{"formula": "LaHTe", "sg": "P-6m2", "xc": "diffusion Monte Carlo on cohesion (with LDA's fixed nodes)", "E_coh (DMC) [eV/atom]": 4.57}
{"formula": "C3N3Cl3", "sg": "C2/c", "xc": "diffusion Monte Carlo on cohesion (with LDA's fixed nodes)", "E_coh (DMC) [eV/atom]": 4.45}
{"formula": "hexagonal Li3P", "sg": "P6_3/mmc", "xc": "diffusion Monte Carlo on cohesion (with LDA's fixed nodes)", "E_coh (DMC) [eV/atom]": 2.84}
{"formula": "AsSeI", "sg": "P3m1", "xc": "diffusion Monte Carlo on cohesion (with LDA's fixed nodes)", "E_coh (DMC) [eV/atom]": 2.30}
{"formula": "KMgSb", "sg": "P4/nmm", "xc": "diffusion Monte Carlo on cohesion (with LDA's fixed nodes)", "E_coh (DMC) [eV/atom]": 2.40}
{"formula": "Li3Sc(BO3)2", "sg": "P2_1/c", "xc": "diffusion Monte Carlo on cohesion (with LDA's fixed nodes)", "E_coh (DMC) [eV/atom]": 5.97}
{"formula": "Be11C4N2", "sg": "R-3m", "xc": "diffusion Monte Carlo on cohesion (with LDA's fixed nodes)", "E_coh (DMC) [eV/atom]": 5.03}
{"formula": "NaAgF4", "sg": "C2/m", "xc": "diffusion Monte Carlo on cohesion (with LDA's fixed nodes)", "E_coh (DMC) [eV/atom]": 2.88}
{"formula": "avogadrite (KBF4)", "xc": "diffusion Monte Carlo on cohesion (with LDA's fixed nodes)", "E_coh (DMC) [eV/atom]": 4.93}
{"formula": "Ca7Si2Sb2", "sg": "R-3m", "xc": "diffusion Monte Carlo on cohesion (with LDA's fixed nodes)", "E_coh (DMC) [eV/atom]": 3.25}
{"formula": "bridgmanite (MgSiO3)", "sg": "Pnma", "xc": "diffusion Monte Carlo on cohesion (with LDA's fixed nodes)", "E_coh (DMC) [eV/atom]": 5.84}
{"formula": "BaS3", "sg": "P-421m", "xc": "diffusion Monte Carlo on cohesion (with LDA's fixed nodes)", "E_coh (DMC) [eV/atom]": 4.01}
{"formula": "Ba2SbI", "sg": "Fm-3m", "xc": "diffusion Monte Carlo on cohesion (with LDA's fixed nodes)", "E_coh (DMC) [eV/atom]": 3.53}
{"formula": "CsCl-type NH4Cl", "sg": "P-43m", "xc": "diffusion Monte Carlo on cohesion (with LDA's fixed nodes)", "E_coh (DMC) [eV/atom]": 3.28, "measured": "NH4Cl (solid, Pm-3m): cohesive energy 1779.4 kJ/mol (enthalpy of atomisation at 298 K)"}
{"formula": "La2Be2O5", "sg": "C2/c", "xc": "diffusion Monte Carlo on cohesion (with LDA's fixed nodes)", "E_coh (DMC) [eV/atom]": 6.73}
{"formula": "Y3SiTe6", "sg": "P2/m", "xc": "diffusion Monte Carlo on cohesion (with LDA's fixed nodes)", "E_coh (DMC) [eV/atom]": 4.56}
{"formula": "BrF5", "sg": "I4", "xc": "diffusion Monte Carlo on cohesion (with LDA's fixed nodes)", "E_coh (DMC) [eV/atom]": 1.75}
{"formula": "ClF", "sg": "P21/c", "xc": "diffusion Monte Carlo on cohesion (with LDA's fixed nodes)", "E_coh (DMC) [eV/atom]": 1.31}
{"formula": "YBiTeSe2", "sg": "R3m", "xc": "diffusion Monte Carlo on cohesion (with LDA's fixed nodes)", "E_coh (DMC) [eV/atom]": 4.25}
{"formula": "SeI2O6", "sg": "C2/c", "xc": "diffusion Monte Carlo on cohesion (with LDA's fixed nodes)", "E_coh (DMC) [eV/atom]": 2.63}
{"formula": "Cs2LiScBr6", "sg": "R-3m", "xc": "diffusion Monte Carlo on cohesion (with LDA's fixed nodes)", "E_coh (DMC) [eV/atom]": 3.60}
{"formula": "Cs3(TeO3)I", "sg": "R3m", "xc": "diffusion Monte Carlo on cohesion (with LDA's fixed nodes)", "E_coh (DMC) [eV/atom]": 3.36}
{"formula": "NaCl-type KH", "xc": "diffusion Monte Carlo on cohesion (with LDA's fixed nodes)", "E_coh (DMC) [eV/atom]": 1.92, "measured": "cohesive energy 1.89 eV per atom"}
{"formula": "cubic antiperovskite Ca3SbN", "xc": "diffusion Monte Carlo on cohesion (with LDA's fixed nodes)", "E_coh (DMC) [eV/atom]": 3.79}